Simulation summary

| Crystal | Symmetry | Theory | Elastic constant C33 [GPa] | Elastic constant C44 [GPa] | Poisson's ratio (Hill average) | Longitudinal speed of sound in a polycrystal [km/s] | Transverse speed of sound in a polycrystal [km/s] | Elastic Debye temperature [K] |
|---|---|---|---|---|---|---|---|---|
| SrAl₂HfO₆ | No. 146 | PBEsol | 257.1 | 80.38 | 0.256 | 6.689 | 3.830 | 578.4 |